DFT results

Br2PtSe2, neutral Se-on-Br antisite defect in a sheet, 20-atom cell
functional: HISS
remark: doubtful
ionization energy: 6.74 eV

K2CuIrH6 (space group P-3m1), (11-20) surface, 8.4 Å film
functional: HSEsol
ionization energy: 4.38 eV

4H-cadmium dibromide, two-dimensional (2D) nanosheet, 2 layers
functional: r2SCAN+D3(BJ)
ionization energy: 7.58 eV

tetragonal gallium monoarsenide(100) surface (space group P4_2/mnm), 13.8 Å film
functional: HSEsol
ionization energy: 5.52 eV
experiment: GaAs (F-43m): ionisation energy = 5.4 eV (single crystal, (100) face, 298 K, photoemission yield spectroscopy)

MgAl2GeO6 (space group C2/c), (010) surface, 10.2 Å film
functional: r2SCAN meta-GGA
ionization energy: 6.27 eV

Ge2Si2C (space group Cm), (010) surface, 7.2 Å film
functional: r2SCAN+rVV10
ionization energy: 5.05 eV

orthorhombic Cu3InO2(110) surface (space group Cmce), 6.9 Å film
functional: r2SCAN meta-GGA
ionization energy: 4.64 eV

Ga2SiS (space group I-42d), (110) surface, 9.8 Å film
functional: HSE06 hybrid DFT
ionization energy: 5.55 eV

monoclinic CsF6LaRb2(010) surface (space group C2/m), 14.0 Å film
functional: GGA-PBEsol
ionization energy: 6.83 eV

CaBiO2Cl (space group P21/m), (010) surface, 4.1 Å film
functional: r2SCAN meta-GGA
ionization energy: 6.35 eV

orthorhombic AlAs5Ga4(100) surface (space group Imm2), 6.0 Å film
functional: r2SCAN meta-GGA
ionization energy: 5.34 eV

tetragonal MoO6Sc2(001) surface (space group P4_2/mnm), 13.9 Å film
functional: r2SCAN meta-GGA
ionization energy: 4.58 eV